Q: What does r²SCAN+rVV10 give for Ti–Pb–Nb–O glass (25 at.% Ti, 7 at.% Pb, 3.2 at.% Nb and 64.9 at.% O) (remark: a learned potential made the glass)?
A: The harmonic specific heat at 500 K is 0.557 J/g·K and the harmonic specific heat at 600 K is 0.576 J/g·K.

Task: estimate the r²SCAN+rVV10 result for Hf–Al–Ti–O glass (26.2 at.% Hf, 4.1 at.% Al, 3.7 at.% Ti and 66 at.% O) (remark: a learned potential made the glass).
Answer: harmonic specific heat at 100 K 0.124 J/g·K, harmonic specific heat at 150 K 0.188 J/g·K, harmonic specific heat at 200 K 0.239 J/g·K, harmonic specific heat at 250 K 0.278 J/g·K, harmonic specific heat at room temperature 0.307 J/g·K and harmonic specific heat at 400 K 0.345 J/g·K

Task: estimate the r²SCAN+rVV10 result for Al–Si–O glass (31.2 at.% Al, 7.3 at.% Si and 61.5 at.% O) (remark: a learned potential made the glass).
Answer: harmonic specific heat at 100 K 0.226 J/g·K, harmonic specific heat at 150 K 0.396 J/g·K, harmonic specific heat at 200 K 0.546 J/g·K, harmonic specific heat at 250 K 0.672 J/g·K, harmonic specific heat at room temperature 0.773 J/g·K and harmonic specific heat at 400 K 0.916 J/g·K

Q: What does r²SCAN+rVV10 give for Sn–Zn–Al–O glass (22.8 at.% Sn, 12.5 at.% Zn, 2.7 at.% Al and 62 at.% O) (remark: a learned potential made the glass)?
A: The harmonic specific heat at 100 K is 0.174 J/g·K, the harmonic specific heat at 150 K is 0.260 J/g·K, the harmonic specific heat at 200 K is 0.326 J/g·K, the harmonic specific heat at 250 K is 0.376 J/g·K, the harmonic specific heat at room temperature is 0.413 J/g·K and the harmonic specific heat at 400 K is 0.460 J/g·K.

Q: What does r²SCAN+rVV10 give for amorphous B58Si23N19 at 2.611 g/cm³ (remark: a learned potential made the glass)?
A: The harmonic specific heat at 100 K is 0.202 J/g·K, the harmonic specific heat at 150 K is 0.399 J/g·K, the harmonic specific heat at 200 K is 0.589 J/g·K, the harmonic specific heat at 250 K is 0.758 J/g·K, the harmonic specific heat at room temperature is 0.900 J/g·K and the harmonic specific heat at 400 K is 1.11 J/g·K.

Task: estimate the r²SCAN+rVV10 result for amorphous Sn61Ga32Zn7 oxide (remark: a learned potential made the glass).
Answer: harmonic specific heat at 100 K 0.167 J/g·K, harmonic specific heat at 150 K 0.252 J/g·K, harmonic specific heat at 200 K 0.319 J/g·K, harmonic specific heat at 250 K 0.369 J/g·K, harmonic specific heat at room temperature 0.406 J/g·K and harmonic specific heat at 400 K 0.454 J/g·K

Q: What does r²SCAN+rVV10 give for Sn–Ga–Zn–O glass (22.8 at.% Sn, 9.8 at.% Ga, 3.6 at.% Zn and 63.8 at.% O) (remark: a learned potential made the glass)?
A: The harmonic specific heat at 100 K is 0.168 J/g·K, the harmonic specific heat at 150 K is 0.252 J/g·K, the harmonic specific heat at 200 K is 0.318 J/g·K, the harmonic specific heat at 250 K is 0.368 J/g·K, the harmonic specific heat at room temperature is 0.404 J/g·K and the harmonic specific heat at 400 K is 0.452 J/g·K.

Task: estimate the r²SCAN+rVV10 result for Al–Zr–Hf–O glass (23.5 at.% Al, 10.1 at.% Zr, 3.7 at.% Hf and 62.8 at.% O) (remark: a learned potential made the glass).
Answer: harmonic specific heat at 100 K 0.173 J/g·K, harmonic specific heat at 150 K 0.291 J/g·K, harmonic specific heat at 200 K 0.392 J/g·K, harmonic specific heat at 250 K 0.472 J/g·K, harmonic specific heat at room temperature 0.533 J/g·K and harmonic specific heat at 400 K 0.616 J/g·K

Task: estimate the r²SCAN+rVV10 result for amorphous Hf70Ga30 oxide (remark: a learned potential made the glass).
Answer: harmonic specific heat at 500 K 0.361 J/g·K and harmonic specific heat at 600 K 0.373 J/g·K

Task: estimate the r²SCAN+rVV10 result for amorphous In60Sn35Ga5 oxide (remark: a learned potential made the glass).
Answer: harmonic specific heat at 100 K 0.163 J/g·K, harmonic specific heat at 150 K 0.238 J/g·K, harmonic specific heat at 200 K 0.295 J/g·K, harmonic specific heat at 250 K 0.338 J/g·K, harmonic specific heat at room temperature 0.368 J/g·K and harmonic specific heat at 400 K 0.407 J/g·K

Task: estimate the r²SCAN+rVV10 result for In–Ga–Sn–O glass (18 at.% In, 11.5 at.% Ga, 8.8 at.% Sn and 61.8 at.% O) (remark: a learned potential made the glass).
Answer: harmonic specific heat at 100 K 0.170 J/g·K, harmonic specific heat at 150 K 0.250 J/g·K, harmonic specific heat at 200 K 0.312 J/g·K, harmonic specific heat at 250 K 0.358 J/g·K, harmonic specific heat at room temperature 0.391 J/g·K and harmonic specific heat at 400 K 0.434 J/g·K

Q: What does r²SCAN+rVV10 give for Hf–Ge–Si–O glass (19.3 at.% Hf, 10 at.% Ge, 4 at.% Si and 66.7 at.% O) (remark: a learned potential made the glass)?
A: The harmonic specific heat at 500 K is 0.404 J/g·K and the harmonic specific heat at 600 K is 0.421 J/g·K.

Task: estimate the r²SCAN+rVV10 result for Si–Al–O glass (31.9 at.% Si, 1.7 at.% Al and 66.4 at.% O) (remark: a learned potential made the glass; the cells have voids).
Answer: harmonic specific heat at 100 K 0.255 J/g·K, harmonic specific heat at 150 K 0.407 J/g·K, harmonic specific heat at 200 K 0.535 J/g·K, harmonic specific heat at 250 K 0.643 J/g·K, harmonic specific heat at room temperature 0.735 J/g·K and harmonic specific heat at 400 K 0.875 J/g·K

Q: What does r²SCAN+rVV10 give for Zn–Ge–W–O glass (33 at.% Zn, 5.6 at.% Ge, 4.3 at.% W and 57.1 at.% O) (remark: a learned potential made the glass)?
A: The harmonic specific heat at 500 K is 0.525 J/g·K and the harmonic specific heat at 600 K is 0.541 J/g·K.

Q: What does r²SCAN+rVV10 give for GeSbS glass (atomic ratio Ge:Sb:S = 14:37:49) (remark: a learned potential made the glass)?
A: The harmonic specific heat at 500 K is 0.342 J/g·K and the harmonic specific heat at 600 K is 0.345 J/g·K.

Q: What does r²SCAN+rVV10 give for Ta–Ba–O glass (20.7 at.% Ta, 13.8 at.% Ba and 65.5 at.% O) (remark: a learned potential made the glass)?
A: The harmonic specific heat at 500 K is 0.334 J/g·K and the harmonic specific heat at 600 K is 0.345 J/g·K.